compound  case  functional  remark  log10 of the rate constant in s⁻¹ (200 °C)  log10 of the rate constant in s⁻¹ (300 °C)  log10 of the rate constant in s⁻¹ (400 °C)
S diffusion from a deeper to a shallower site at Si/Ti-terminated TiSi(210)  axes b < c < a, 1.0 S atoms/nm², from its most stable site up to 2.15 Å deep to that on the surface  rev-vdW-DF2 + harmonic transition-state theory  not checked against measurements; metastable, as a structure with a displaced host atom lies over 1 eV lower; the saddle leads to a state with a displaced host atom  10.9  11.2  11.5